PET-MAD-S 1.6 (machine-learned potential) gives GePb₃S₃Se [R3m] an E_f of -0.54 eV/atom.

DFT (r2SCAN) gives As₄PdSr₃ [Immm] an E_f of -1.06 eV/atom.

DFT (r2SCAN) predicts that NScZnZr₂ [P4/mmm] has an E_f of -0.99 eV/atom.

DFT-PBEsol predicts that Er₂In₃La [P4/mmm] has an E_f of -0.57 eV/atom.

r²SCAN+rVV10 predicts that GaIn₃S₂Se₂ [Cm] (remark: doubtful: it includes the strain energy of another functional's geometry) has an E_f of -0.66 eV/atom.

SevenNet-l3i5 (machine-learned potential) gives Rb2CuAuO4 [Amm2] an E_f of -0.90 eV/atom.

DFT (r2SCAN) gives Au₃BCa [P-6m2] an E_f of -0.09 eV/atom.

PET-OMAD-S (machine-learned potential) predicts that AlAs₄BGa₂ [R3m] has an E_f of -0.12 eV/atom.